Calculated properties

| Formula | Symmetry | expt. | Functional | Result |
|---|---|---|---|---|
| Rb6CdBr8F32 | P422 | - | r2SCAN+rVV10 | orientation-averaged dn/dp 16.34 10⁻³ per GPa; highest photoelastic stress coefficient 47.7 per TPa; max. AOFM for longitudinal acoustic waves 17.63 10⁻¹⁵ s³/kg; highest value of the Brillouin figure n⁷p²/(ρv) 220.5 10⁻⁹ m² s/kg |
| TmNi2In | Fm-3m, No. 225 | - | r2SCAN meta-GGA | ΔEf -0.43 eV atom⁻¹ |
| RbBrClF | P21/m | - | HSE06 hybrid DFT | calculated minimum direct band gap 4.16 eV |
| SrPb2Sb2 | P-3m1, No. 164 | - | HSE06 hybrid DFT | ΔEf -0.49 eV atom⁻¹ |
| Y2CBr2 | R-3m, No. 166 | - | r2SCAN meta-GGA | calculated EP at the smallest direct gap 1.06 eV; calculated energy of the absorption threshold above the fundamental gap 0.05 eV |
| HgF2 | Pnma, No. 62 | HgF2 (Fm-3m): formation enthalpy = -422.58 kJ/mol (298 K) | r2SCAN+D4 | ΔEf -1.63 eV atom⁻¹ |
| TlBrF4 | P21/c | - | r2SCAN+rVV10 | calculated minimum direct band gap 0.50 eV |
| RbNaTa2O6 | Amm2, No. 38 | - | r2SCAN, of the electrons alone, at long wavelengths | refraction index 2.178; birefringence Δn 0.043 |